First-principles data

Q: What does r2SCAN+rVV10 give for monoclinic Pb4AtI7 (space group Cm, monoclinic)?
A: The effective mass of electrons is 0.33 m_0.

Task: estimate the TASK result for rhombohedral Rb2SnTeO6 (space group R3, rhombohedral).
Answer: effective mass of electrons 0.62 m_0

Task: estimate the r²SCAN result for tetragonal Rb3KS2 (space group P-4m2, tetragonal).
Answer: effective mass of electrons 0.36 m_0

Q: What does r2SCAN+D3(BJ)-ATM give for orthorhombic MgY2O4 (space group Imma, orthorhombic)?
A: The effective mass of electrons is 0.45 m_0.

Task: estimate the mBEEF result for orthorhombic CdMg3SeTe3 (space group Amm2, orthorhombic).
Answer: effective mass of electrons 0.20 m_0

Q: What does LDA give for rhombohedral Li2CdPbBr6 (space group R3, rhombohedral) (remark: doubtful)?
A: The effective mass of electrons is 0.60 m_0.

Q: What does GGA-PBEsol give for tetragonal Cs2BaCl2Br2 (space group I4/mmm, tetragonal)?
A: The effective mass of electrons is 0.41 m_0.

Task: estimate the GGA-PBEsol result for tetragonal MgBe4SSe4 (space group I-4m2, tetragonal) (remark: doubtful).
Answer: effective mass of electrons 0.39 m_0

Q: What does r²SCAN give for orthorhombic Sr2MgSbAs (space group Cmc21, orthorhombic)?
A: The effective mass of electrons is 0.34 m_0.

Q: What does GGA-PBEsol give for trigonal ScTlSnBr6 (space group P312, trigonal)?
A: The effective mass of electrons is 2.56 m_0.

Task: estimate the HSE06 result for orthorhombic Cu2HgSnS2Se2 (space group Fmm2, orthorhombic).
Answer: effective mass of electrons 0.09 m_0

Task: estimate the r2SCAN+D3(BJ) result for monoclinic Cd3Sc3As3SeS2 (space group Cm, monoclinic).
Answer: effective mass of electrons 0.25 m_0